Simulation summary

Formula; Case; Method; Remark; Result
(Gd, Ta) co-doped rutile TiO2 with 1 Gd and 1 Ta on Ti sites in 8 formula units; lowest-energy configuration in the search, zero-stress geometry, symmetry P1, a ≤ b along the parent rutile axes; r2SCAN+rVV10; "not checked against measurements; undoped rutile TiO2 comes out much too soft; includes local shifts around the defects"; "mean polar displacement Δ_Ti along a 0.058 angstrom; mean Ti polar displacement along the b axis 0.016 angstrom; average polar displacement of Ti along c 0.014 angstrom"
rutile TiO2 with 2 Al_Ti and 1 V_O per 8-f.u. cell; SG Cm, 1 SQS cell, unstressed, ideal-rutile axes a ≤ b; GGA-PBEsol; "not checked against measurements; undoped rutile TiO2 comes out much too soft; includes local shifts around the defects"; "mean polar displacement Δ_Ti along a 0.074 angstrom; mean Ti polar displacement along the b axis 0.074 angstrom; average polar displacement of Ti along c 0.008 angstrom; ionic polarization P_ion (nominal charges) 9.2 μC/cm2"
perovskite-type PbTiO3; P4mm phase, (001) film, biaxial strain of -2%, a ≤ b in pseudocubic notation; GGA-PBEsol; not checked against measurements; "mean polar displacement Δ_Ti along a 0.000 angstrom; mean Ti polar displacement along the b axis 0.000 angstrom; average polar displacement of Ti along c 0.301 angstrom"
rutile-structured TiO2 with Ti-site Te substitution (4 in 8 f.u.); single SQS, zero stress, space group P1, ideal rutile axes with a ≤ b; r2SCAN+rVV10; "not checked against measurements; functionals give different forms of the rutile cell; undoped rutile TiO2 comes out much too soft; includes local shifts around the defects"; "mean polar displacement Δ_Ti along a 0.107 angstrom; mean Ti polar displacement along the b axis 0.134 angstrom; average polar displacement of Ti along c 0.197 angstrom"
rutile TiO2 with 2 Al_Ti and 1 V_O per 16-f.u. cell; most energetically favorable configuration examined, (101) film with -2% biaxial misfit strain, symmetry P1, ideal rutile parent-cell axes; GGA-PBEsol; "not checked against measurements; the rutile cell can't hold a distortion that may lower it; for one orientation of the dopants; undoped rutile TiO2 comes out much too soft; includes local shifts around the defects"; "mean polar displacement Δ_Ti along a 0.031 angstrom; mean Ti polar displacement along the b axis 0.032 angstrom; average polar displacement of Ti along c 0.009 angstrom"
perovskite-phase SrTiO3 with Zn occupying 1 of the Ti sites and La occupying 2 of the Sr sites in 4 formula units; lowest-energy configuration found, zero stress, space group P1, pseudocubic axes with a ≤ b ≤ c; GGA-PBEsol; "not checked against measurements; omits the quantum motion that keeps real SrTiO3 non-polar; includes local shifts around the defects"; "mean polar displacement Δ_Ti along a 0.010 angstrom; mean Ti polar displacement along the b axis 0.073 angstrom; average polar displacement of Ti along c 0.037 angstrom"
perovskite SrTiO3 with 4 Ba for Sr in 8 formula units; one quasi-random cell, (001) film at +1% biaxial strain, space group Ama2, pseudocubic axes a ≤ b; r2SCAN+rVV10; "not checked against measurements; for one orientation of the dopants; omits the quantum motion that keeps real SrTiO3 non-polar; includes local shifts around the defects"; "mean polar displacement Δ_Ti along a 0.112 angstrom; mean Ti polar displacement along the b axis 0.112 angstrom; average polar displacement of Ti along c 0.000 angstrom"